Calculations on ScNb3C4 (Cmmm) with r2SCAN yield an electrons per atom (filled shells, Sc 3d) of 1.9, an electrons per atom (filled shells, Nb 4d) of 3.8, an electrons per atom (filled shells, C 2p) of 3.3 and a band centre from the Fermi level (filled shells, C 2p) of -3.81 eV. Calculations on LiLaCe2N4 (Cmcm) with r2SCAN yield an electrons per atom (filled shells, La 5d) of 1.5, a band centre from the valence band top (filled shells, La 5d) of -1.80 eV, an electrons per atom (filled shells, La 4f) of 0.2, a band centre from the valence band top (filled shells, La 4f) of -1.25 eV, an electrons per atom (filled shells, Ce 5d) of 1.8 and a band centre from the valence band top (filled shells, Ce 5d) of -2.08 eV. Calculations on HfAgIn<sub>2</sub> (P4/mmm) with r2SCAN yield an electrons per atom (filled shells, In 5p) of 2.3 and a band centre from the Fermi level (filled shells, In 5p) of -3.57 eV. With r2SCAN, we obtain for TiAuGa<sub>2</sub> (Cmcm) an electrons per atom (filled shells, Ti 3d) of 3.0, a band centre from the Fermi level (filled shells, Ti 3d) of -1.79 eV, an electrons per atom (filled shells, Au 5d) of 9.5, a band centre from the Fermi level (filled shells, Au 5d) of -5.46 eV, an electrons per atom (filled shells, Ga 4s) of 1.2 and a band centre from the Fermi level (filled shells, Ga 4s) of -7.11 eV. Calculations on Fr<sub>2</sub>KVF<sub>6</sub> (R-3m) with r²SCAN+U yield an electrons per atom (filled shells, K 3p) of 6.0, a band centre from the valence band top (filled shells, K 3p) of -12.96 eV, an electrons per atom (filled shells, V 3d) of 2.9, a band centre from the valence band top (filled shells, V 3d) of -2.26 eV, an electrons per atom (filled shells, F 2p) of 5.7 and a band centre from the valence band top (filled shells, F 2p) of -4.35 eV. With r2SCAN, we obtain for PrP<sub>5</sub> (P2<sub>1</sub>/m) an electrons per atom (filled shells, Pr 5d) of 1.9, a band centre from the valence band top (filled shells, Pr 5d) of -2.91 eV, an electrons per atom (filled shells, P 3p) of 3.5 and a band centre from the valence band top (filled shells, P 3p) of -3.92 eV. Calculations on BiNiCrO<sub>5</sub> (P-1) with r²SCAN+U yield an electrons per atom (filled shells, Bi 6s) of 1.7, a band centre from the valence band top (filled shells, Bi 6s) of -9.45 eV, an electrons per atom (filled shells, Bi 6p) of 1.4, a band centre from the valence band top (filled shells, Bi 6p) of -4.78 eV, an electrons per atom (filled shells, Ni 3d) of 8.2 and a band centre from the valence band top (filled shells, Ni 3d) of -3.66 eV. With r2SCAN, we obtain for Ag<sub>3</sub>IrO<sub>4</sub> (P4<sub>1</sub>22) an electrons per atom (filled shells, Ag 4d) of 9.8, a band centre from the valence band top (filled shells, Ag 4d) of -3.04 eV, an electrons per atom (filled shells, Ir 5d) of 6.4, a band centre from the valence band top (filled shells, Ir 5d) of -4.08 eV, an electrons per atom (filled shells, O 2p) of 4.9 and a band centre from the valence band top (filled shells, O 2p) of -4.26 eV. With r2SCAN, we obtain for CsZnP3O9 (R3) an electrons per atom (filled shells, O 2p) of 5.1 and a band centre from the valence band top (filled shells, O 2p) of -2.85 eV. Calculations on Sc<sub>2</sub>Ir<sub>5</sub>GaSi<sub>2</sub> (P4/mbm) with r2SCAN yield an electrons per atom (filled shells, Ga 4p) of 2.4, a band centre from the Fermi level (filled shells, Ga 4p) of -4.12 eV, an electrons per atom (filled shells, Si 3p) of 2.8 and a band centre from the Fermi level (filled shells, Si 3p) of -5.46 eV. Calculations on C<sub>28</sub>H<sub>30</sub>N<sub>4</sub>O<sub>4</sub> (P-1) with r²SCAN+rVV10 yield an electrons per atom (filled shells, N 2p) of 3.6 and a band centre from the valence band top (filled shells, N 2p) of -3.68 eV. With r2SCAN, we obtain for Sc<sub>2</sub>HfRh<sub>3</sub>Ge<sub>3</sub> (Amm2) an electrons per atom (filled shells, Ge 4s) of 1.3, a band centre from the Fermi level (filled shells, Ge 4s) of -9.55 eV, an electrons per atom (filled shells, Ge 4p) of 3.1 and a band centre from the Fermi level (filled shells, Ge 4p) of -3.51 eV. With r2SCAN, we obtain for Pt<sub>3</sub>AgAu<sub>2</sub> (P-3m1) an electrons per atom (filled shells, Pt 5d) of 9.1, a band centre from the Fermi level (filled shells, Pt 5d) of -2.77 eV, an electrons per atom (filled shells, Ag 4d) of 9.8, a band centre from the Fermi level (filled shells, Ag 4d) of -4.43 eV, an electrons per atom (filled shells, Au 5d) of 9.7 and a band centre from the Fermi level (filled shells, Au 5d) of -4.23 eV. Calculations on Rb<sub>7</sub>CuAu<sub>4</sub>O<sub>2</sub> (Immm) with r2SCAN yield an electrons per atom (filled shells, Rb 4p) of 6.0, a band centre from the valence band top (filled shells, Rb 4p) of -11.91 eV, an electrons per atom (filled shells, Cu 3d) of 9.5, a band centre from the valence band top (filled shells, Cu 3d) of -1.74 eV, an electrons per atom (filled shells, Au 5d) of 9.9 and a band centre from the valence band top (filled shells, Au 5d) of -3.38 eV. Calculations on InSbSe<sub>4</sub> (P2/m) with r²SCAN+rVV10 yield an electrons per atom (filled shells, Se 4p) of 4.4 and a band centre from the Fermi level (filled shells, Se 4p) of -2.23 eV. Calculations on La<sub>2</sub>MgIr<sub>4</sub>Sb<sub>3</sub> (P-4m2) with r2SCAN yield an electrons per atom (filled shells, Sb 5s) of 1.5, a band centre from the Fermi level (filled shells, Sb 5s) of -10.68 eV, an electrons per atom (filled shells, Sb 5p) of 3.4 and a band centre from the Fermi level (filled shells, Sb 5p) of -4.43 eV.